Simulation summary

compound & symmetry & case & method & remark & result \\
\hline
wurtzite GaN & P63mc & B on Ga's site next to interstitial Be, charge 0, atom: Be with 2 N at 1.64 to 1.66 Å, 1 B at 2.00 Å and 1 Ga at 2.09 Å, part of the defect & HSE06 ΔSCF on r2SCAN geometries & such values missed their lab check, which had only other elements & Be 1s core-level shift with respect to Be_Ga in the -1 charge state -0.16 eV \\
4H-SiC & - & complex formed by beryllium replacing silicon and scandium replacing silicon (Be_Si–Sc_Si), 4H polytype, charge -1, on the Si site with 4 C at 1.88 to 1.89 Å, atom: Be with 4 C at 1.77 to 2.08 Å, part of the defect & PBEsol ΔSCF on r2SCAN geometries & such values missed their lab check, which had only other elements; HSE06 may give another structure & Be 1s core-level shift with respect to Be_Si in the -2 charge state 0.66 eV \\
wurtzite BeO & - & complex formed by fluorine replacing oxygen and fluorine replacing oxygen (F_O–F_O), charge -2, atom: Be with 2 O at 1.74 to 1.83 Å, 2 Be at 2.05 to 2.20 Å and 1 F at 2.12 Å, 1.2 Å from the defect & HSE06 ΔSCF on r2SCAN geometries & such values missed their lab check, which had only other elements & Be 1s XPS chemical shift relative to the defect-free host -2.73 eV \\
h-BN & P63/mmc & Al on B's site next to Be on B's site, at the measured lattice, charge -1, atom: Be with 3 N at 1.55 to 1.62 Å, part of the defect & r2SCAN ΔSCF & such values missed their lab check, which had only other elements & Be 1s core-level shift with respect to Be_B in the -1 charge state 1.04 eV \\
beta-Ga2O3 & C2/m & Be on Ga's site next to In on Ga's site, charge -1, on the Ga site with 4 O at 1.84 to 1.87 Å and the Ga site with 6 O at 1.94 to 2.07 Å, atom: Be with 4 O at 1.65 to 1.80 Å, part of the defect & PBEsol ΔSCF on r2SCAN geometries & such values missed their lab check, which had only other elements & Be 1s core-level shift with respect to Be_Ga in the -1 charge state -0.06 eV \\